Computed values

cubic Fr2NaCmI6 in Fm-3m, #225; r2SCAN+rVV10 shifted to the HSE06 gap; refractive index at long wavelengths 1.87; electronic permittivity 3.49; refractive index at 589 nm 1.92; Abbe number 25; onset of direct absorption at 1 per μm 4.28 eV; calculated onset above band gap 0.12 eV
orthorhombic thallium barium vanadium oxide (TlBaVO4) in Pnma, #62; r2SCAN meta-GGA; electron effective mass 3.10 m_e
orthorhombic TiNi6Al5 intermetallic in Immm, #71; r2SCAN meta-GGA; elastic constant (C11) 312 GPa; elastic constant (C12) 149 GPa; elastic constant (C13) 68.8 GPa; elastic constant (C22) 231 GPa; elastic constant (C23) 148 GPa; elastic constant (C33) 311 GPa
orthorhombic CaCu2In intermetallic in Pnma, #62; r2SCAN meta-GGA; volume 20.3 Å³/atom